First-principles data

1. hexagonal GaTe [P63/mmc]: r²SCAN+rVV10 second-order elastic constant C11 80.8 GPa, second-order elastic constant C12 20.6 GPa, second-order elastic constant C13 8.4 GPa, second-order elastic constant C33 30.0 GPa, second-order elastic constant C44 8.9 GPa